Computed values

rock-salt LiCl [Fm-3m], at 4.5 GPa / revPBE+D3(BJ) / effective mass of electrons: 0.42 m₀
ordered Hf<sub>0.5</sub>Ti<sub>0.5</sub>Ge [Pmma, orthorhombic], -1.5% biaxial strain in the (001) plane / LAK / average DOS within approximately ±0.2 eV of the Fermi level: 0.413 states/eV per atom
Ruddlesden-Popper Sr3Mo2O7 [I4/mmm] / DFT (PBE) / atomic volume: 13.7 Å^3/atom
In<sub>2</sub>GaP<sub>3</sub> [I-4m2, tetragonal], on the lattice of In2GaAs3 / DFT (PBEsol) (remark: doubtful: a control may not isolate what it is meant to, or may not be quite as described) / K<sub>0</sub>: 41 GPa
BiScSeTe<sub>2</sub>, atomically thin sheet, +4.8% uniaxial strain along a shortest lattice vector / DFT (PBEsol) / E(ε) − E(0): 12.35 meV per atom / uniaxial stress as force per unit width (positive for tension): 2.829 N/m
ordered In<sub>0.25</sub>Ga<sub>0.75</sub>Te [P3m1, trigonal] / r2SCAN+D3(BJ) / density: 5.466 g/cm3 / mean NN distance: 2.614 angstrom / unit-cell parameter a: 4.128 angstrom / c: 34.36 angstrom / avg. NN distance at the Te site (3 neighbors): 2.713 angstrom
SnGeSSe [Pmn21] / RPBE (remark: doubtful: it includes the strain energy of another functional's geometry) / heat of formation: -0.26 eV atom⁻¹
ordered Si<sub>0.5</sub>Ge<sub>0.25</sub>Sn<sub>0.25</sub> [P-4m2, tetragonal], -2% uniaxial strain along [001] / HSE06@PBE / computed bandgap: 0.64 eV